Calculated properties

compound & symmetry & theory & bulk modulus B [GPa] \\
\hline
BaAuSeF & Cmme & r2SCAN meta-GGA & 50 \\
FeNi6Pt5 & Immm & r2SCAN meta-GGA & 226 \\
SrPdSn2 & R-3m & r2SCAN meta-GGA & 56 \\
Ti4O & Pmmm & r2SCAN meta-GGA & 145 \\
CsRbSiTe3 & C2/m & r²SCAN+rVV10 & 13 \\
Y(HSO4)3·H2O & P-1 & r2SCAN meta-GGA & 26 \\
ScRuGa2 & P21/m & r2SCAN meta-GGA & 127 \\
ZrNiP & P6_3/mmc & r2SCAN meta-GGA & 186 \\
GaAlTeO6 & P4_2nm & r2SCAN meta-GGA & 221 \\
SrMg3Cu2 & P6/mmm & r2SCAN meta-GGA & 46 \\
BiSn5Te4 & I4/mmm & r²SCAN+rVV10 & 48 \\
AlVO3 & P2_1/m & r²SCAN+U & 137 \\
Ba2Pd2Ag & Immm & r2SCAN meta-GGA & 49 \\
Ce2SbON & I-4m2 & r2SCAN meta-GGA & 82 \\
Zr4ZnP & P4/mcc & r2SCAN meta-GGA & 121 \\
Mo2CuGa5 & P-4m2 & r2SCAN meta-GGA & 160 \\
Ca3Ag3Sb2P & P-62m & r2SCAN meta-GGA & 59 \\
ZrIr6Al5 & Cmmm & r2SCAN meta-GGA & 239 \\
LaMg2Si2 & I4/mmm & r2SCAN meta-GGA & 69 \\
K2Pb(SO4)2 & R-3m & r2SCAN meta-GGA & 48 \\
BaHfS3 & Pm-3m & r²SCAN+rVV10 & 84 \\
Mn3Ir & P4/mmm & r2SCAN meta-GGA & 142 \\
Y2CoZn2 & C2/m & r2SCAN meta-GGA & 69 \\
C5H6N2O4 & P-1 & r²SCAN+rVV10 & 18 \\